Relaxed structures from a DFT study of Si on P's site at the Ga core of the perfect 60° dislocation in GaP (F-43m)

They can include metastable forms and reference structures, such as a clean host or a free molecule. Learned potentials proposed many of the starting structures, and made any amorphous part.

The defect in the dipole's cell (Ga288P287Si), relaxed in r2SCAN:
576
Lattice="18.2202 -18.9769 -0.8794 21.7806 18.9769 0.4988 0 0 15.4207" pbc="T T T"
P 23.86 -0.401 -0.219
P 22.126 -3.559 -0.004
Ga 17.621 -2.763 -0.021
Ga 24.35 -2.748 -0.014
P 20.068 -6.719 0.142
Ga 22.288 -5.929 0.12
P 15.467 -3.602 0.064
P 19.852 -16.208 0.192
Ga 15.504 -15.418 0.248
Ga 22.14 -15.411 0.191
P 22.299 -13.038 0.218
Ga 24.572 -12.277 0.235
Ga 17.867 -12.248 0.245
P 17.907 -9.885 0.245
P 24.623 -9.881 0.212
Ga 20.124 -9.086 0.202
P 26.881 -6.653 0.186
Ga 15.637 -5.95 0.199
P 29.175 -3.318 0.178
P 15.653 -13.057 0.304
Ga 26.878 -9.071 0.252
Ga 29.14 -5.76 0.259
P 10.664 -0.658 0.254
Ga 13.527 -9.118 0.358
P 13.471 -6.79 0.357
Ga 11.186 -2.925 0.379
P 11.33 -9.893 0.483
Ga 31.612 -2.638 0.468
Ga 9.107 -6.128 0.588
P 38.89 -0.417 0.636
P 6.885 -6.78 0.695
P 9.096 -3.839 0.71
P 32.259 -0.312 0.703
Ga 34.559 0.421 0.667
Ga 4.981 -2.746 0.845
P 35.067 2.758 0.807
Ga 33.12 6.77 0.924
P 5.515 -0.427 1.036
Ga 7.86 0.304 1.046
Ga 1.168 0.423 1.011
Ga 30.906 3.814 0.964
P 30.895 6.111 1.026
P 8.487 2.633 1.108
P 28.747 3.008 1.122
Ga 28.668 9.882 1.125
Ga 10.911 3.322 1.232
P 10.881 5.775 1.212
Ga 26.498 6.809 1.2
P 13.135 9.081 1.233
P 26.461 9.135 1.219
P 24.334 5.959 1.314
Ga 13.127 6.659 1.282
P 19.875 9.079 1.331
Ga 15.389 9.877 1.304
Ga 22.091 9.886 1.307
P 22.147 12.249 1.337
P 15.452 12.269 1.309
Ga 24.362 13.068 1.298
P 15.624 2.729 1.411
Ga 17.842 3.543 1.439
Ga 24.466 3.608 1.364
P 17.696 5.915 1.36
Ga 19.915 6.711 1.356
Ga 17.721 13.036 1.352
P 17.916 15.405 1.412
P 24.534 15.424 1.378
Ga 20.2 16.215 1.421
P 13.864 -0.506 1.496
P 22.316 2.752 1.455
Ga 16.017 0.373 1.591
P 20.523 -0.419 1.678
P 27.156 -0.342 1.715
Ga 22.698 0.401 1.655
P 18.758 -3.569 1.929
Ga 20.95 -2.767 1.892
Ga 29.067 0.864 1.948
P 25.578 -3.51 1.968
Ga 14.348 -2.804 1.972
Ga 27.837 -2.648 2.025
Ga 18.786 -15.405 2.128
Ga 21.194 -12.243 2.146
P 21.244 -9.872 2.132
Ga 23.486 -9.086 2.129
P 16.746 -6.739 2.128
P 23.45 -6.705 2.065
Ga 18.938 -5.93 2.06
Ga 25.69 -5.892 2.088
P 16.542 -16.231 2.163
P 18.954 -13.04 2.166
Ga 14.597 -12.241 2.244
P 27.999 -9.918 2.198
Ga 16.81 -9.092 2.176
P 30.27 -6.626 2.215
P 14.614 -9.9 2.271
Ga 12.373 -6.03 2.301
P 12.255 -3.711 2.286
Ga 10.227 -9.157 2.433
Ga 32.556 -5.885 2.353
P 32.715 -3.497 2.403
P 10.202 -6.852 2.49
Ga 35.059 -2.752 2.466
Ga 5.844 -5.966 2.646
P 35.575 -0.416 2.585
Ga 37.858 0.403 2.574
P 5.932 -3.628 2.749
Ga 8.142 -2.965 2.676
Ga 31.358 0.686 2.665
Ga 34.097 3.641 2.751
P 34.175 5.971 2.832
P 2.203 -0.396 2.933
P 31.897 2.961 2.863
P 8.758 -0.7 2.999
Ga 4.493 0.415 2.962
P 5.009 2.753 2.996
Ga 7.361 3.477 3.03
P 7.466 5.873 3.05
Ga 29.802 6.837 2.975
P 29.773 9.147 3.032
Ga 27.652 3.761 3.068
P 27.606 6.074 3.112
Ga 9.751 6.628 3.119
Ga 12.012 9.922 3.143
P 12.172 2.615 3.197
P 14.305 5.887 3.232
Ga 23.229 6.742 3.243
P 16.521 9.079 3.24
P 23.184 9.097 3.23
Ga 25.378 9.914 3.162
P 25.414 12.255 3.211
Ga 12.624 0.249 3.315
P 25.571 2.803 3.298
Ga 14.411 3.498 3.299
P 21.038 5.923 3.29
Ga 16.544 6.697 3.274
Ga 18.76 9.868 3.259
P 18.825 12.24 3.277
Ga 21.065 13.044 3.274
P 21.26 15.408 3.339
Ga 23.507 16.241 3.32
P 19.002 2.75 3.392
Ga 21.192 3.559 3.366
P 17.191 -0.424 3.565
P 23.852 -0.412 3.626
Ga 19.369 0.395 3.566
Ga 25.99 0.474 3.584
Ga 17.62 -2.764 3.834
P 15.467 -3.603 3.919
P 22.123 -3.561 3.852
Ga 24.344 -2.755 3.852
P 19.854 -16.208 4.048
Ga 22.141 -15.41 4.047
P 20.069 -6.719 3.996
P 26.882 -6.649 4.042
Ga 22.289 -5.93 3.976
P 29.17 -3.299 4.031
Ga 15.501 -15.418 4.101
P 22.3 -13.037 4.073
Ga 24.573 -12.275 4.09
Ga 17.866 -12.248 4.1
P 17.907 -9.886 4.1
P 24.624 -9.879 4.067
Ga 20.124 -9.086 4.057
Ga 26.88 -9.071 4.106
Ga 15.636 -5.951 4.054
Ga 29.138 -5.759 4.109
P 10.663 -0.659 4.108
P 15.651 -13.058 4.159
Ga 13.526 -9.12 4.213
P 13.47 -6.791 4.212
Ga 11.186 -2.926 4.234
P 11.328 -9.896 4.338
Ga 31.621 -2.636 4.325
Ga 9.107 -6.129 4.443
P 6.884 -6.782 4.55
P 38.892 -0.418 4.493
Ga 34.554 0.422 4.521
P 9.095 -3.84 4.565
P 32.243 -0.311 4.559
Ga 4.981 -2.746 4.7
P 35.06 2.758 4.661
Ga 30.905 3.808 4.82
Ga 33.118 6.767 4.779
P 5.515 -0.427 4.892
Ga 7.86 0.304 4.902
Ga 1.17 0.424 4.867
P 30.894 6.106 4.88
P 8.487 2.633 4.963
P 28.745 3.009 4.98
Ga 28.667 9.881 4.981
Ga 10.911 3.322 5.087
P 10.881 5.775 5.067
Ga 13.128 6.657 5.138
Ga 26.498 6.806 5.055
P 13.136 9.08 5.089
P 26.461 9.133 5.074
Ga 24.47 3.597 5.221
P 17.695 5.915 5.215
P 24.336 5.95 5.164
Ga 19.913 6.712 5.213
P 19.875 9.08 5.187
Ga 15.39 9.876 5.159
Ga 22.09 9.889 5.164
P 15.453 12.268 5.165
P 22.147 12.251 5.193
Ga 17.723 13.036 5.208
Ga 24.362 13.068 5.154
P 24.534 15.425 5.233
P 15.623 2.728 5.266
P 22.317 2.751 5.308
Ga 17.84 3.544 5.295
P 17.918 15.405 5.269
Ga 20.202 16.215 5.277
P 13.861 -0.508 5.351
Ga 16.013 0.372 5.446
P 20.525 -0.42 5.53
Ga 22.7 0.401 5.514
P 27.162 -0.342 5.553
P 18.757 -3.57 5.784
P 25.576 -3.511 5.828
Ga 14.346 -2.805 5.827
Ga 20.949 -2.768 5.75
Ga 29.067 0.871 5.819
P 23.45 -6.705 5.921
Ga 18.938 -5.93 5.916
Ga 25.689 -5.894 5.947
Ga 27.835 -2.656 5.886
P 16.539 -16.231 6.017
Ga 18.784 -15.405 5.982
P 18.952 -13.04 6.021
Ga 21.193 -12.243 6.001
P 21.244 -9.872 5.987
Ga 16.809 -9.093 6.032
Ga 23.486 -9.087 5.984
P 16.746 -6.739 5.982
Ga 14.596 -12.241 6.099
P 14.614 -9.9 6.126
P 27.999 -9.917 6.053
P 30.269 -6.62 6.067
P 12.254 -3.712 6.141
Ga 12.373 -6.031 6.155
Ga 32.557 -5.885 6.208
Ga 10.227 -9.159 6.287
P 10.202 -6.853 6.344
P 32.715 -3.497 6.26
Ga 35.06 -2.753 6.322
P 35.569 -0.415 6.439
Ga 37.855 0.403 6.428
Ga 5.844 -5.966 6.5
Ga 8.143 -2.966 6.53
Ga 31.357 0.688 6.532
P 5.932 -3.628 6.604
Ga 34.097 3.641 6.608
P 31.896 2.962 6.721
P 34.174 5.971 6.687
P 2.204 -0.396 6.789
Ga 4.494 0.415 6.817
Ga 29.802 6.834 6.831
P 8.758 -0.7 6.854
P 5.01 2.753 6.852
Ga 7.362 3.478 6.885
Ga 27.651 3.76 6.934
P 7.466 5.874 6.904
P 29.773 9.144 6.886
P 27.606 6.073 6.967
Ga 9.752 6.628 6.974
Ga 12.011 9.923 6.996
Ga 25.379 9.912 7.017
P 12.172 2.614 7.053
P 14.306 5.884 7.087
P 21.039 5.921 7.144
Ga 16.544 6.696 7.13
Ga 23.231 6.738 7.096
P 16.521 9.079 7.095
P 23.185 9.094 7.083
Ga 18.761 9.868 7.115
P 18.826 12.24 7.133
P 25.414 12.254 7.065
Ga 21.065 13.045 7.13
Ga 12.625 0.249 7.171
P 19.003 2.749 7.245
P 25.571 2.801 7.156
Ga 14.411 3.496 7.154
Ga 21.194 3.558 7.223
P 21.261 15.408 7.195
Ga 23.507 16.241 7.175
P 17.189 -0.425 7.418
Ga 19.366 0.394 7.418
Ga 25.989 0.472 7.433
P 23.849 -0.413 7.479
P 22.122 -3.562 7.708
Ga 17.619 -2.765 7.69
Ga 24.343 -2.755 7.715
Ga 22.288 -5.931 7.833
P 15.466 -3.603 7.773
P 19.852 -16.208 7.902
Ga 22.14 -15.41 7.901
P 22.299 -13.037 7.928
Ga 24.573 -12.276 7.945
P 24.623 -9.88 7.923
Ga 20.123 -9.087 7.912
P 20.068 -6.72 7.852
P 26.882 -6.65 7.899
Ga 15.636 -5.951 7.909
P 29.168 -3.3 7.887
Ga 15.5 -15.419 7.957
P 15.65 -13.058 8.014
Ga 17.865 -12.249 7.955
P 17.907 -9.886 7.955
Ga 26.879 -9.072 7.962
Ga 29.138 -5.761 7.965
P 10.663 -0.659 7.964
Ga 13.525 -9.121 8.068
P 13.469 -6.792 8.067
Ga 11.186 -2.926 8.089
P 11.328 -9.897 8.193
Ga 31.62 -2.636 8.182
Ga 9.107 -6.129 8.298
P 38.89 -0.418 8.347
P 6.884 -6.782 8.404
P 9.096 -3.84 8.42
P 32.241 -0.311 8.421
Ga 34.551 0.422 8.379
P 35.059 2.758 8.517
Ga 4.981 -2.746 8.555
Ga 33.118 6.766 8.635
P 5.516 -0.427 8.747
Ga 1.168 0.423 8.722
Ga 30.901 3.806 8.681
P 30.893 6.105 8.736
Ga 7.86 0.304 8.756
P 8.487 2.632 8.818
P 28.744 3.004 8.841
Ga 28.668 9.881 8.835
Ga 10.911 3.321 8.942
P 10.881 5.774 8.922
Ga 26.499 6.805 8.914
P 13.136 9.077 8.941
P 26.462 9.132 8.929
P 24.336 5.95 9.018
Ga 13.128 6.656 8.992
P 19.876 9.079 9.042
Ga 15.39 9.876 9.014
Ga 22.091 9.886 9.018
P 22.147 12.248 9.048
P 15.453 12.268 9.02
Ga 24.362 13.067 9.009
P 15.624 2.729 9.121
Ga 24.473 3.598 9.085
P 17.696 5.914 9.07
Ga 19.915 6.711 9.068
Ga 17.723 13.036 9.063
P 17.918 15.405 9.124
P 24.534 15.424 9.088
Ga 20.201 16.215 9.132
P 13.864 -0.506 9.207
P 22.318 2.75 9.162
Ga 17.842 3.543 9.151
Ga 16.017 0.373 9.302
P 20.517 -0.421 9.379
P 27.147 -0.344 9.387
Ga 22.691 0.398 9.37
P 18.756 -3.57 9.639
Ga 20.948 -2.768 9.607
P 25.576 -3.513 9.687
Ga 14.347 -2.804 9.682
Ga 27.834 -2.653 9.746
Ga 29.052 0.859 9.68
Ga 18.784 -15.405 9.837
P 21.244 -9.873 9.842
Ga 23.485 -9.088 9.84
P 16.745 -6.739 9.837
P 23.449 -6.707 9.777
Ga 18.937 -5.93 9.771
Ga 25.689 -5.895 9.805
P 16.539 -16.231 9.872
P 18.952 -13.041 9.876
Ga 21.193 -12.244 9.856
P 27.999 -9.92 9.908
Ga 16.81 -9.093 9.886
P 30.272 -6.633 9.916
Ga 14.597 -12.241 9.955
P 14.614 -9.9 9.981
Ga 12.373 -6.03 10.01
P 12.255 -3.711 9.996
Ga 10.227 -9.157 10.142
Ga 32.555 -5.886 10.062
P 32.714 -3.498 10.117
P 10.202 -6.851 10.199
Ga 35.057 -2.753 10.176
P 35.569 -0.415 10.296
Ga 37.854 0.403 10.283
Ga 5.844 -5.967 10.355
Ga 8.143 -2.966 10.386
Ga 31.345 0.689 10.396
P 5.932 -3.628 10.459
Ga 34.096 3.641 10.465
P 34.175 5.971 10.542
P 2.204 -0.397 10.643
P 31.896 2.964 10.58
P 8.759 -0.7 10.709
Ga 4.494 0.415 10.672
P 5.009 2.752 10.706
Ga 7.361 3.477 10.74
Ga 29.802 6.836 10.687
P 29.773 9.146 10.741
Ga 27.655 3.753 10.803
P 7.465 5.873 10.759
P 27.608 6.069 10.823
Ga 9.751 6.627 10.829
Ga 12.012 9.918 10.847
P 12.173 2.615 10.908
P 14.305 5.886 10.943
P 23.186 9.093 10.938
Ga 25.379 9.912 10.872
P 25.414 12.254 10.921
Ga 12.625 0.25 11.026
P 25.572 2.792 11.004
Ga 14.412 3.497 11.01
P 21.04 5.92 10.999
Ga 16.544 6.696 10.985
Ga 23.233 6.737 10.951
P 16.521 9.079 10.95
Ga 18.76 9.868 10.969
P 18.825 12.239 10.988
Ga 21.065 13.044 10.984
P 21.261 15.408 11.05
Ga 23.507 16.241 11.03
P 19.005 2.749 11.101
Ga 21.197 3.556 11.078
P 17.195 -0.423 11.276
P 23.842 -0.41 11.315
Ga 19.375 0.394 11.277
Ga 26 0.46 11.316
Ga 17.621 -2.763 11.545
P 15.467 -3.601 11.629
P 22.122 -3.563 11.562
Ga 24.345 -2.752 11.576
P 20.066 -6.721 11.706
Ga 22.286 -5.931 11.688
P 29.172 -3.335 11.739
P 19.852 -16.209 11.757
Ga 15.5 -15.419 11.811
Ga 22.14 -15.411 11.756
P 22.298 -13.039 11.783
Ga 24.572 -12.278 11.8
Ga 17.865 -12.249 11.81
P 17.906 -9.886 11.81
P 24.622 -9.883 11.778
Ga 20.122 -9.088 11.767
Ga 26.877 -9.073 11.816
P 26.881 -6.656 11.755
Ga 15.638 -5.948 11.764
Ga 29.141 -5.769 11.811
P 10.663 -0.658 11.82
P 15.651 -13.058 11.869
Ga 13.53 -9.115 11.923
P 13.472 -6.787 11.923
Ga 11.186 -2.926 11.945
P 11.333 -9.887 12.048
Ga 31.604 -2.639 12.035
Ga 9.107 -6.129 12.153
P 38.89 -0.418 12.201
Ga 34.542 0.42 12.233
P 6.885 -6.782 12.26
P 9.096 -3.84 12.275
P 32.236 -0.311 12.282
Ga 4.981 -2.746 12.41
P 35.061 2.757 12.373
Ga 30.918 3.831 12.54
Ga 33.127 6.778 12.49
P 5.516 -0.427 12.602
Ga 7.861 0.304 12.612
Ga 1.168 0.423 12.576
P 30.904 6.125 12.591
P 8.487 2.632 12.673
P 28.773 3.022 12.702
Ga 28.668 9.88 12.69
Ga 10.911 3.322 12.798
P 10.881 5.775 12.777
Ga 13.127 6.658 12.848
Ga 26.5 6.806 12.767
P 13.135 9.08 12.798
P 26.462 9.132 12.784
Ga 24.477 3.592 12.931
P 17.696 5.914 12.925
P 24.338 5.948 12.873
Ga 19.916 6.711 12.922
P 19.875 9.079 12.897
Ga 15.389 9.876 12.869
Ga 22.091 9.886 12.873
P 22.147 12.249 12.902
P 15.452 12.268 12.875
Ga 17.721 13.036 12.918
Ga 24.362 13.067 12.864
P 24.534 15.424 12.943
P 15.625 2.729 12.976
P 22.321 2.749 13.018
Ga 17.843 3.543 13.005
P 17.917 15.405 12.978
Ga 20.2 16.215 12.986
P 13.864 -0.506 13.062
P 20.534 -0.417 13.241
Si 27.185 -0.367 13.241
Ga 16.017 0.373 13.157
Ga 22.717 0.396 13.223
P 18.759 -3.567 13.495
P 25.58 -3.535 13.536
Ga 14.348 -2.804 13.538
Ga 20.951 -2.766 13.461
Ga 29.087 0.869 13.534
P 23.44 -6.719 13.631
Ga 18.94 -5.928 13.626
Ga 27.849 -2.638 13.596
P 16.539 -16.232 13.727
Ga 18.783 -15.407 13.692
P 18.951 -13.042 13.731
Ga 21.191 -12.248 13.711
P 21.239 -9.878 13.697
Ga 16.813 -9.089 13.742
Ga 23.48 -9.095 13.695
P 16.747 -6.736 13.693
Ga 25.674 -5.902 13.655
Ga 14.604 -12.233 13.81
P 14.619 -9.893 13.837
P 27.998 -9.918 13.763
P 30.268 -6.623 13.777
Ga 12.374 -6.029 13.866
Ga 32.554 -5.885 13.917
P 12.255 -3.71 13.852
Ga 10.228 -9.156 13.998
P 32.712 -3.498 13.968
Ga 35.055 -2.753 14.031
P 10.203 -6.851 14.055
P 35.571 -0.416 14.147
Ga 37.854 0.402 14.137
Ga 5.844 -5.966 14.211
Ga 8.143 -2.966 14.241
P 5.932 -3.628 14.314
Ga 31.355 0.723 14.26
Ga 34.113 3.658 14.321
P 31.922 2.987 14.433
P 34.185 5.985 14.398
P 2.203 -0.396 14.498
Ga 4.494 0.415 14.527
Ga 29.802 6.838 14.542
P 8.759 -0.7 14.565
P 5.009 2.752 14.562
Ga 7.361 3.477 14.595
Ga 27.646 3.758 14.633
P 7.465 5.873 14.615
P 29.774 9.148 14.597
P 27.607 6.074 14.679
Ga 9.751 6.629 14.685
Ga 12.011 9.924 14.706
Ga 25.379 9.912 14.727
P 12.173 2.615 14.763
P 14.305 5.887 14.798
Ga 16.544 6.697 14.84
Ga 23.232 6.737 14.804
P 16.52 9.079 14.805
P 23.185 9.093 14.793
Ga 18.76 9.868 14.824
P 18.825 12.24 14.843
P 25.414 12.255 14.776
Ga 21.064 13.044 14.839
Ga 12.625 0.25 14.881
P 25.563 2.81 14.876
Ga 14.412 3.498 14.865
Ga 21.197 3.557 14.93
P 21.04 5.921 14.854
P 21.26 15.408 14.905
Ga 23.506 16.241 14.885
P 19.005 2.749 14.956
P 17.195 -0.423 15.13
Ga 19.375 0.394 15.129
Ga 26.017 0.474 15.116
